Task: estimate the HSE result for Mg on Hf's site next to Si on Hf's site in monoclinic HfO2 (space group P21/c) (charge -1, spin 1/2, about C1 symmetry, nucleus: Hf with 7 O at 2.00 to 2.26 Å, 2.2 Å from the atom with the most spin) (remark: this charge is never the stable one; the isotropic part lacks core polarization).
Answer: principal ¹⁷⁷Hf hyperfine value (smallest in size) -19.9 MHz, principal ¹⁷⁷Hf hyperfine value (middle in size) -21.0 MHz and principal ¹⁷⁷Hf hyperfine value (largest in size) -22.4 MHz